{"compound": "orthorhombic aluminium arsenate (AlAsO4)", "space_group": "Cmcm", "method": "PET-OMAD-S (machine-learned potential)", "B0 [GPa]": 104, "observed": "AlAsO4 (trigonal, P3121): bulk modulus = 36 GPa"}
{"compound": "rhombohedral ordered GaP0.2Sb0.8", "space_group": "R3m", "method": "PET-OMAD-S (machine-learned potential)", "B0 [GPa]": 52}
{"compound": "trigonal As2 Cu2 Y1", "space_group": "P-3m1", "method": "DFT-HSE06", "B0 [GPa]": 91}
{"compound": "tetragonal Ag1 Si1 Zr2", "space_group": "P4/mmm", "method": "PET-MAD-S 1.6 (machine-learned potential)", "B0 [GPa]": 115}